{"compound": "Ca3RhGa3Ge2", "space_group": "P-62m", "system": "(10-10) surface, 5.9 Å film", "method": "BEEF-vdW", "remark": "doubtful: it includes the strain energy of another functional's geometry", "γ_surf [J/m²]": 0.9}